First-principles data

According to MN12-SX, 6H-zinc(II) sulfide (ε_[11$\bar{2}$0] = -1.5%, uniaxial) (remark: doubtful: the result may owe much to the strain of another method's geometry) has a computed smallest valence-to-conduction band gap at the same k-point of 3.101 eV. Experimentally, unstrained ZnS (6H, P63mc) has a band gap of 3.84 eV. At the r2SCAN meta-GGA level, W$_{4}$Hf$_{5}$ (P$\bar{3}$m1) shows a DOS within ~0.2 eV of E$_{F}$ of 1.123 states/eV per atom. According to r2SCAN meta-GGA, FeAl$_{2}$V (I$\bar{4}$m2) (remark: doubtful) has a DOS within ~0.4 eV of E$_{F}$ of 0.562 states/eV per atom, an electron spin polarization in an energy window around E$_{F}$ of -4.74 % and a highest spin magnetic moment among all atomic sites of 2.160 Bohr magnetons. At the DFT (PBEsol) level, AuScPbSe$_{3}$ (P2$_{1}$/m) shows a computed smallest valence-to-conduction band gap at the same k-point of 0.278 eV. According to PET-MAD-S 1.6+D3(BJ) (machine-learned potential), C$_{7}$H$_{7}$ClO$_{4}$ (P$\bar{1}$) (pressurized to 1 GPa) has a lowest optical-branch frequency at the BZ center (negative for an imaginary mode) of 48.03 cm-1. According to M06-HF, Be$_{2}$Hg$_{2}$MgTe$_{5}$ (R3m) (pressurized to 4 GPa) has a computed band-gap energy of 6.47 eV. According to DFT-LDA, SrZrF6 (Fm-3m) (on the lattice of SrTiF6) has a computed smallest valence-to-conduction band gap at the same k-point of 7.208 eV. According to DFT-LDA, Na3AuS2 (R32) has a ΔE$_{f}$ of -0.72 eV per atom.